First-principles data

Task: estimate the r²SCAN result for NiRu2Al3 (Cmmm).
Answer: ratio of the second-greatest to the greatest of the three principal plasma energies 0.92, share of sunlight that a flat surface absorbs 45 %, transmittance of daylight through a film 10 nm thick 33 %, plasmonic quality −ε1/ε2 at 633 nm 0.08, reflectance at 633 nm 50 % and contrast of the reflectance between polarisations at 633 nm 7 points

Task: estimate the r²SCAN result for Zn3PtSr2 (Cm).
Answer: ratio of the second-greatest to the greatest of the three principal plasma energies 0.82, share of sunlight that a flat surface absorbs 35 %, transmittance of daylight through a film 10 nm thick 40 %, plasmonic quality −ε1/ε2 at 633 nm 0.80, reflectance at 633 nm 63 % and contrast of the reflectance between polarisations at 633 nm 27 points

Task: estimate the r²SCAN result for BiLa2N (P4/nmm) (remark: only rough, in a semimetal).
Answer: ratio of the second-greatest to the greatest of the three principal plasma energies 0.91

Q: What does r²SCAN give for Al2Pt5Y (I4/mmm)?
A: The ratio of the second-greatest to the greatest of the three principal plasma energies is 0.94, the share of sunlight that a flat surface absorbs is 46 %, the transmittance of daylight through a film 10 nm thick is 20 %, the plasmonic quality −ε1/ε2 at 633 nm is 0.00, the reflectance at 633 nm is 50 % and the contrast of the reflectance between polarisations at 633 nm is 10 points.

Q: What does r²SCAN give for Ti5ON4 (Immm)?
A: The ratio of the second-greatest to the greatest of the three principal plasma energies is 0.91, the share of sunlight that a flat surface absorbs is 20 %, the transmittance of daylight through a film 10 nm thick is 57 %, the plasmonic quality −ε1/ε2 at 633 nm is 2.70, the reflectance at 633 nm is 83 % and the contrast of the reflectance between polarisations at 633 nm is 0 points.

Q: What does r²SCAN give for GaTi4N3 (P63/mmc)?
A: The ratio of the second-greatest to the greatest of the three principal plasma energies is 0.97, the share of sunlight that a flat surface absorbs is 38 %, the transmittance of daylight through a film 10 nm thick is 24 %, the plasmonic quality −ε1/ε2 at 633 nm is 0.376, the reflectance at 633 nm is 67 % and the contrast of the reflectance between polarisations at 633 nm is 6 points.

Task: estimate the r²SCAN result for dihafnium sulfide (P63/mmc).
Answer: ratio of the second-greatest to the greatest of the three principal plasma energies 0.98, share of sunlight that a flat surface absorbs 53 %, transmittance of daylight through a film 10 nm thick 25 %, plasmonic quality −ε1/ε2 at 633 nm 0.00, reflectance at 633 nm 51 % and contrast of the reflectance between polarisations at 633 nm 14 points

Task: estimate the r²SCAN result for MoIr2 (Immm).
Answer: ratio of the second-greatest to the greatest of the three principal plasma energies 0.76, share of sunlight that a flat surface absorbs 29 %, transmittance of daylight through a film 10 nm thick 11 %, plasmonic quality −ε1/ε2 at 532 nm 0.098, reflectance at 532 nm 64 % and contrast of the reflectance between polarisations at 532 nm 3 points

Task: estimate the r²SCAN result for Ni2BaSi2 (Cmcm).
Answer: ratio of the second-greatest to the greatest of the three principal plasma energies 0.99, share of sunlight that a flat surface absorbs 51 %, transmittance of daylight through a film 10 nm thick 36 %, plasmonic quality −ε1/ε2 at 633 nm 0.12, reflectance at 633 nm 49 % and contrast of the reflectance between polarisations at 633 nm 26 points

Task: estimate the r²SCAN result for Al6Fe5 (I4/mmm).
Answer: ratio of the second-greatest to the greatest of the three principal plasma energies 1, share of sunlight that a flat surface absorbs 50 %, transmittance of daylight through a film 10 nm thick 31 %, plasmonic quality −ε1/ε2 at 633 nm 0.00, reflectance at 633 nm 48 % and contrast of the reflectance between polarisations at 633 nm 4 points

Q: What does r²SCAN give for AuZr2Hf2C3 (P63/mmc)?
A: The ratio of the second-greatest to the greatest of the three principal plasma energies is 1, the share of sunlight that a flat surface absorbs is 47 %, the transmittance of daylight through a film 10 nm thick is 36 %, the plasmonic quality −ε1/ε2 at 633 nm is 0.16, the reflectance at 633 nm is 55 % and the contrast of the reflectance between polarisations at 633 nm is 12 points.

Q: What does r²SCAN give for InZr2Sc (I4/mmm)?
A: The ratio of the second-greatest to the greatest of the three principal plasma energies is 1, the share of sunlight that a flat surface absorbs is 41 %, the transmittance of daylight through a film 200 nm thick is 0.00 %, the plasmonic quality −ε1/ε2 at 555 nm is 0.13, the reflectance at 555 nm is 55 % and the contrast of the reflectance between polarisations at 555 nm is 9 points.

Task: estimate the r²SCAN result for MoTiAs2 (Pmc21).
Answer: ratio of the second-greatest to the greatest of the three principal plasma energies 0.85, share of sunlight that a flat surface absorbs 48 %, transmittance of daylight through a film 200 nm thick 0.00 %, plasmonic quality −ε1/ε2 at 555 nm 0.00, reflectance at 555 nm 50 % and contrast of the reflectance between polarisations at 555 nm 6 points

Q: What does r²SCAN give for Pd2Mg (Pnma)?
A: The ratio of the second-greatest to the greatest of the three principal plasma energies is 0.99, the share of sunlight that a flat surface absorbs is 35 %, the transmittance of daylight through a film 10 nm thick is 28 %, the plasmonic quality −ε1/ε2 at 633 nm is 0.52, the reflectance at 633 nm is 64 % and the contrast of the reflectance between polarisations at 633 nm is 5 points.

Q: What does r2SCAN+rVV10 give for La3LiSe4 (Pm-3m)?
A: The ratio of the second-greatest to the greatest of the three principal plasma energies is 1, the share of sunlight that a flat surface absorbs is 65 %, the transmittance of daylight through a film 10 nm thick is 79 %, the plasmonic quality −ε1/ε2 at 633 nm is 0.00, the reflectance at 633 nm is 9 % and the contrast of the reflectance between polarisations at 633 nm is 0 points.

Q: What does r²SCAN give for Zn3Fe2 (I4/mmm)?
A: The ratio of the second-greatest to the greatest of the three principal plasma energies is 1, the share of sunlight that a flat surface absorbs is 35 %, the transmittance of daylight through a film 10 nm thick is 25 %, the plasmonic quality −ε1/ε2 at 633 nm is 0.14, the reflectance at 633 nm is 55 % and the contrast of the reflectance between polarisations at 633 nm is 12 points.